Cl2Mg2Te [R-3m] was studied in MACE-MPA-0+D3(BJ) (machine-learned potential), where its elastic modulus C44 equals 5.27 GPa and its VRH Poisson's ratio equals 0.249.
ClEuH [P4/nmm] was studied in PET-OMat-S (machine-learned potential), where its elastic modulus C44 equals 27.20 GPa, its VRH Poisson's ratio equals 0.229, its longitudinal wave velocity of the polycrystalline aggregate equals 3.590 km/s, its isotropic aggregate VS equals 2.130 km/s and its θD^el equals 264.0 K.
Experimentally, O2Si (amorphous) has a Poisson's ratio of 0.17, a longitudinal speed of sound of 5.95 km/s (isotropic glass) and a transverse speed of sound of 3764 m/s (293 K). Experimentally, O2Si (α, P3121) has a Debye temperature of 572 K (calorimetric, from low-temperature specific heat). beta-cristobalite O2Si [I-42d] was studied in WC, where its elastic modulus C44 equals 23.87 GPa, its VRH Poisson's ratio equals 0.126, its longitudinal wave velocity of the polycrystalline aggregate equals 5.177 km/s, its isotropic aggregate VS equals 3.385 km/s and its θD^el equals 460.4 K.
Sc4RhGa3 [P4/mmm] was studied in PET-OMAD-S (machine-learned potential), where its elastic modulus C44 equals 66.69 GPa and its VRH Poisson's ratio equals 0.325.
HfNi4 [I4/m] was studied in SevenNet-l3i5 (machine-learned potential), where its elastic modulus C44 equals 78.09 GPa, its VRH Poisson's ratio equals 0.370, its longitudinal wave velocity of the polycrystalline aggregate equals 4.838 km/s, its isotropic aggregate VS equals 2.198 km/s and its θD^el equals 317.3 K.
Pd5Zn [P-62m] was studied in PET-MAD-S 1.6 (machine-learned potential), where its elastic modulus C44 equals 31.24 GPa, its VRH Poisson's ratio equals 0.397, its longitudinal wave velocity of the polycrystalline aggregate equals 4.343 km/s, its isotropic aggregate VS equals 1.795 km/s and its θD^el equals 247.1 K.
Al2CNTa4 [P-3m1] was studied in SevenNet-0 (machine-learned potential), where its elastic modulus C44 equals 61.93 GPa, its VRH Poisson's ratio equals 0.372, its longitudinal wave velocity of the polycrystalline aggregate equals 5.016 km/s, its isotropic aggregate VS equals 2.262 km/s and its θD^el equals 312.8 K.
RbAlF2Cl2 [P4/mmm] was studied in r2SCAN meta-GGA, where its elastic modulus C44 equals 34.25 GPa, its VRH Poisson's ratio equals 0.235, its longitudinal wave velocity of the polycrystalline aggregate equals 5.838 km/s, its isotropic aggregate VS equals 3.434 km/s and its θD^el equals 423.9 K.